At the HSE06 level, a Si dangling bond (backed by three Si) with N in place of the Si near the interface of SiO2 on Si(001) (0.8 Å into the Si from interface 2) (remark: one site in one model; one charge is only metastable; this method missed its lab check) shows an Et − Ev (0/-1), Si of 1.27 eV and an Et − Ev (-1/-2), Si of 1.54 eV.

According to TASK, interstitial Si near the interface of HfO2/SiO2 on Si(001) (2.2 Å into the amorphous SiO2 from interface 2, the first interface of SiO2 with HfO2, bonded to 4 O at charge +2, bonded to 2 O at charge 0) (remark: one site in one model; includes a wider rearrangement of the stack; the defect moves or rebonds away from this site; not converged with the cell's size; its depth differs with its charge; the same calculation in HSE06 missed its lab check) has an Et − Ev (+2/0), Si of 0.64 eV.

At the TASK level, near-interface H interstitial in Si3N4/Si(111) (2.4 Å on the Si side of interface 1, coordinated by 1 Si at charge +1 and by 1 Si at charge -1) (remark: one site in one model; one charge is only metastable; the same calculation in HSE06 missed its lab check) shows an Et − Ev (+1/0), Si of 1.38 eV and an Et − Ev (+1/-1), Si of 1.08 eV.